Q: What does DFT-r2SCAN give for interstitial Ni in α-Al2O3 [R-3c] (net spin 1 μB at charge -1 and 0 μB at charge -2) (remark: one charge is never the lowest (negative U); one vibration describes it poorly; from an extrapolated curve; such values missed their lab check)?
A: The Huang Rhys factor (charge -2, from the geometry of charge -1) is 32.

Q: What does r2SCAN with semicore states give for an O atom (bonded to 3 In and 1 Zn at 2.06 to 2.27 Å) in amorphous In-Zn-O with In:Zn = 5:1 (quenched structure 6, no defects) (remark: such values missed their lab check; a learned potential made the glass)?
A: The quadrupole coupling C_Q of ¹⁷O is -0.84 MHz.